Simulation summary

At the DFT (r2SCAN) level, AlLaO8V2 (P-3m1, no. 164) shows a shortest V–O distance of 1.66 Å, a shortest Al–O distance of 1.88 Å and a shortest La–O distance of 2.53 Å.
According to r2SCAN+rVV10, Ru-99 Moessbauer spectrometry of Cl10K4ORu2 (I4/mmm, no. 139) has a ruthenium isomer shift referenced to metallic ruthenium of -0.34 mm/s, a nuclear quadrupole coupling constant of ruthenium of 0.60 mm/s, a zz component of the Ru electric-field-gradient tensor in its principal axis system of 7.78 ×10²¹ V/m² and an asymmetry parameter of the electric field gradient at Ru of 0.00.
According to r2SCAN+rVV10, BaSb3Zn3 (P63/m, no. 176) has an avg. Im ε_inter for λ from 800 to 2500 nm of 10.
At the r2SCAN+rVV10 level, AuLaTe (P4/nmm, no. 129) shows an opaque-surface solar absorptance α_sol of 57 %, a T_vis of a 10 nm film of 27 %, a width of the energy range where the principal components of Re ε differ in sign of 0.00 eV and an avg. Im ε_inter for λ from 800 to 2500 nm of 6.6.
At the hybrid DFT (HSE06) level, CuSTe2TlZr (Cmcm, no. 63) shows a calculated energy band gap of 0.31 eV.
At the DFT (r2SCAN) level, GaGeNi6 (P4/mmm, no. 123) shows a width of the energy range where the principal components of Re ε differ in sign of 0.00 eV and an avg. Im ε_inter for λ from 800 to 2500 nm of 66.
According to DFT (r2SCAN), MgZn2N2 (P-3m1) has a bulk modulus of 144 GPa.
According to r2SCAN+rVV10 shifted to the HSE06 gap, Cs2IBr7 (I4/mmm) has a refractive index perpendicular to the c axis at 589 nm of 3.38 and a n_c(589 nm) of 3.25.
At the DFT (r2SCAN) level, Sr3Co4Sn4 (I-43m) shows an avg. Bader vol. (Sr) of 20.1 Å3, an avg. Bader vol. (Co) of 16.1 Å3 and an avg. Bader vol. (Sn) of 32.5 Å3.
At the DFT (r2SCAN) level, PaCo6Si4 (P-6m2) shows a number of 6d electrons per protactinium atom in filled states of 3.5, an E_F-referenced center of mass of the occupied Pa 6d partial DOS of -3.71 eV, a number of 5f electrons per protactinium atom in filled states of 1.7, an E_F-referenced center of mass of the occupied Pa 5f partial DOS of -1.75 eV, a number of 3d electrons per cobalt atom in filled states of 8.0 and an E_F-referenced center of mass of the occupied Co 3d partial DOS of -2.12 eV.
According to DFT (r2SCAN), Ge2Pt5Sr (Immm, no. 71) has a stiffness coefficient c44 of 47.4 GPa, a stiffness coefficient c55 of 88.1 GPa and a stiffness coefficient c66 of 57.2 GPa.
At the DFT (r2SCAN) level, MnPTa (Pnma, no. 62) shows a G of 125 GPa, a Young modulus of 311 GPa, a Poisson's ratio (μ) of 0.24, a ρ_calc of 11.2 g/cm³, an inverse volume compressibility of 199 GPa and an elastic anisotropy index Aᵁ of 0.40.
According to r2SCAN+rVV10, BFeSr (P4/nmm, no. 129) has a ħω_p of 2.21 eV, a Fermi-surface rms average of v_F of 2.78 ×10⁵ m/s, a ρ_0λ product of 30.5 ×10⁻¹⁶ Ω m², an ω_p,min of 0.30 eV, a ħω_p (max) of 2.70 eV and a ρ_0λ along the best axis of 20.5 ×10⁻¹⁶ Ω m².
At the DFT (r2SCAN) level, CoRu4Al5 (P4/mmm) shows a net magnetization of 0.00 μB per atom.
At the r2SCAN+U level, Nb4O12V (P1, no. 1) shows a Curie point temperature of 1.0 K, a magnetic transition temperature (MFA) of 1.8 K, a Θ_CW of 1.8 K, a magnon bandwidth of 2.0 meV, a stiffness constant D in the magnon dispersion E = Dq² of 3.6 meV Å² and an exchange constant A of 0.01 pJ/m.
According to DFT (r2SCAN), OP2Ti6 (C2/m, no. 12) has a ρλ along the worst axis of 35.1 ×10⁻¹⁶ Ω m².
At the DFT (r2SCAN) level, C3Mo4Zn3Zr2 (C2/c, no. 15) shows a Zr 4d projected DOS at the Fermi level (states/eV per Zr atom) of 0.56, a Mo 4d projected DOS at the Fermi level (states/eV per Mo atom) of 0.90, a Zn 3d projected DOS at the Fermi level (states/eV per Zn atom) of 0.019 and a C 2p projected DOS at the Fermi level (states/eV per C atom) of 0.094.
At the DFT (r2SCAN) level, GeMo5V6 (Immm, no. 71) shows a formation energy per atom of -0.17 eV atom⁻¹.
At the DFT (r2SCAN) level, CaIrO6Rh (P-31c, no. 163) shows an electron effective mass in the ab plane of 5.7 m0 and an electron effective mass along the c axis of 5.6 m0.
According to DFT (r2SCAN), Al7Co16Zr6 (Fm-3m, no. 225) has an average Zr Bader charge of 1.46 e, an average Co Bader charge of -1.28 e and an average Al Bader charge of 1.67 e.
At the DFT (r2SCAN) level, Sc2Pt3Zn2 (C2/m) shows a formation energy per atom of -0.98 eV atom⁻¹.
According to DFT (r2SCAN), CuSr2Zn3 (Fmmm, no. 69) has a volume of 24.5 Å^3/atom.
At the DFT (r2SCAN) level, Sc2Te (I4/mmm, no. 139) shows a stiffness coefficient c11 of 114 GPa, a stiffness coefficient c12 of 58.8 GPa, a stiffness coefficient c13 of 46.8 GPa, a stiffness coefficient c33 of 141 GPa, a stiffness coefficient c44 of 39.9 GPa and a stiffness coefficient c66 of 72.9 GPa.
According to DFT (r2SCAN), IrNbTaZr (F-43m, no. 216) has a CIELAB lightness of 81, a redness (a*) of -1, a CIELAB b* of -2 and a colour coordinate C* (CIELAB) of 2.
According to r2SCAN+rVV10, C22H32CoN2O10 (P1) has a number of 2p electrons per nitrogen atom in filled states of 3.3, a VBM-referenced center of mass of the occupied N 2p partial DOS of -5.26 eV, a number of 1s electrons per hydrogen atom in filled states of 0.6, a VBM-referenced center of mass of the occupied H 1s partial DOS of -6.30 eV, a number of 3d electrons per cobalt atom in filled states of 7.3 and a VBM-referenced center of mass of the occupied Co 3d partial DOS of -1.66 eV.
At the DFT (r2SCAN) level, NSnV3 (Cmcm, no. 63) shows a N(E_F) of 0.48 per eV per atom.
According to DFT (r2SCAN), Fe9HfW2 (R-3m, no. 166) has a Hf 5d projected DOS at the Fermi level (states/eV per Hf atom) of 0.32, a W 5d projected DOS at the Fermi level (states/eV per W atom) of 0.86 and a Fe 3d projected DOS at the Fermi level (states/eV per Fe atom) of 0.43.
At the DFT (r2SCAN) level, Ag3AuZn3 (Cmmm, no. 65) shows a reflectivity (450 nm) of 79 %, a reflectivity (550 nm) of 77 %, a reflectivity (633 nm) of 81 % and a reflectivity (650 nm) of 83 %.
At the r2SCAN+U level, inverse weberite ZnFeF5·2H2O shows a shortest O–H distance of 0.97 Å, a shortest H–F distance of 1.84 Å, a shortest Fe–F distance of 1.93 Å and a shortest Zn–O distance of 2.02 Å.
According to DFT (r2SCAN), Pt2Ti (Immm, no. 71) has a G of 81.2 GPa, a Young modulus of 218 GPa, a Poisson's ratio (μ) of 0.34, a ρ_calc of 15.9 g/cm³, an inverse volume compressibility of 231 GPa and an elastic anisotropy index Aᵁ of 1.2.
At the r2SCAN+U level, CaMnGeO4 (Pnma) shows a calculated direct band gap of 2.47 eV.
According to r2SCAN+rVV10, C13H19BO3 (P-1, no. 2) has a volume of 8.3 Å^3/atom.